Crystal, Space group, Case, Theory, Result
TiCo2NiSi2, Pmn21, -, MACE-MPA-0 (machine-learned potential), lowest q = 0 optical phonon frequency ν_opt (minus sign if imaginary) 87.28 cm-1
Co2HfCSi, Cmcm, "neutral carbon monovacancy (V_C), 30-atom supercell", r2SCAN, density of states within about 0.4 eV of the Fermi energy 0.643 states/eV per atom
sodium cadmium germanide Na6CdGe2, C2/m, -, PET-OMat-S (machine-learned potential), "G_Hill 9.96 GPa; aggregate Young's modulus Y (VRH) 25.08 GPa; VRH Poisson's ratio 0.259; speed of sound (longitudinal, polycrystalline) 3.378 km s⁻¹; transverse acoustic velocity v_T in polycrystalline form 1.926 km s⁻¹; θ_D from the mean sound velocity 211.9 K"
Ta3W3Mo, R3m, "neutral Ta vacancy (next to 2 Ta and 6 W), 28-atom cell, from the pure elements", PBEsol, formation energy E_f 4.1 eV